Computed values

formula, case, theory, remark, energy of the crystal that it was cut from relative to the bulk monoclinic (P21/c) phase [meV per cation]
a free-standing (112) film of 8 cation layers cut from tetragonal (P42/nmc) HfO2, "indexed on a 3.6 × 3.6 × 5.2 Å cell, with 1 HF taken up on each face per 36 Å² cell", r²SCAN+rVV10, not checked against measurements, 127.8